Simulation summary

| crystal | space group | system | theory | remark | E_surf [J m-2] |
|---|---|---|---|---|---|
| P | C2/m | (110) surface | r²SCAN+rVV10 | - | 0.14 |
| ScTaN2 | P63/mmc | (20-21) surface | r2SCAN | - | 2.51 |
| (110)-oriented MgZr2O5 surface | Cmcm, #63 | - | r2SCAN | - | 0.94 |
| (11-1)-oriented Zn2Si2AsP3 surface | C2, #5 | - | r2SCAN | - | 0.92 |
| (121)-oriented orthorhombic SrZrO3 surface | Pnma, #62 | - | r2SCAN | - | 1.32 |
| (101)-oriented Mg2CdSe3 surface | Cc, #9 | - | r2SCAN | - | 0.48 |
| NaCaP | F-43m | (211) surface | r²SCAN+rVV10 | - | 0.91 |
| (111)-oriented La2Zr2O7 pyrochlore surface | - | - | r2SCAN | may be polar | 1.49 |
| Mg2SnGeN4 | I-42m | (102) surface | r2SCAN | - | 1.81 |
| (01-12)-oriented CuTi4Se8 surface | P-3m1, #164 | - | PBEsol | - | 0.36 |
| (111)-oriented calcium ferrite-type CaAl2O4 surface | Pnma, #62 | - | r2SCAN | - | 1.66 |
| (20-1)-oriented Cr2TiS4 surface | C2/m, #12 | - | r2SCAN | - | 0.49 |